Calculated properties

Formula	Symmetry	System	Theory	Calculated bandgap [eV]	experiment
SiS2	P63/mmc	-	HSE12s	0.38	-
beta-PbO	Pbcm, #57	+2% [010] uniaxial strain	DD-RSH-CAM	3.31	unstrained PbO (orthorhombic, Pbcm): band gap 2.7 eV (indirect)
Ba1 S4 Sn3	Cmmm, #65	-	rMGGAC	0.29	-
Ba2 Nd1 O6 Ru1	Fm-3m, #225	-	GGA-PBEsol	0.00	-